Formula; Space group; System; Functional; Remark; Result
Y4Te3Se3S; C2; -; DFT (r2SCAN); -; "average electronic part of the relative permittivity 7.516; static refractive index n(0) averaged over directions 2.741"
Zn2Si; Fm-3m; biaxial ε_∥ = +1%, (001) plane; PET-MAD-S 1.6 (machine-learned potential); -; volume 17.0 Å3/atom
Mn3Al2Nb; P4/mmm; cell parameters taken from HfAl2Mn3; rev-vdW-DF2+SOC; doubtful: the result may owe much to the strain of another method's geometry; magnetic moment per atom 1.00 Bohr magnetons per atom
Al5Ru; P-62m; -; optB88-vdW; -; average DOS within approximately ±0.2 eV of the Fermi level 0.386 states/eV per atom
HgZn2Se2Te; Cm; +1.5% shear deformation between [100] and [010]; SOGGA; without LO-TO splitting; highest optical phonon frequency at Γ 212 cm⁻¹
TaZr2Mn; Immm; -; TM; -; volume 17.9 Å3/atom
β-Sn; I41/amd; -3.6% uniaxial strain along [100], other dimensions held; TPSS; doubtful; E(ε) − E(0) 6.877 meV/atom
Pd5Ta; C2/m; -; DFT (r2SCAN); -; ⟨d_NN⟩ (Pd site, 12-fold coordination) 2.780 Å
Ba2CuAgO3; Cm; -; DFT-PBEsol; -; "average electronic part of the relative permittivity 4.702; static refractive index n(0) averaged over directions 2.168"
GaPtFeMn; F-43m; -; DFT (r2SCAN); "doubtful; without LO-TO splitting"; highest optical phonon frequency at Γ 236 cm⁻¹
PdAuTiMg; F-43m; -; DFT-PBEsol; -; elastic-constant Debye temperature T_D 285.3 K
LuSeF; P4/nmm; -; DD-PBE0; -; theoretical E_gap 2.09 eV